DFT results

compound; symmetry; method; remark; CBM effective mass [mₑ]
rhombohedral ZrNb3O6; R-3, #148; DFT-r2SCAN; doubtful; 2.44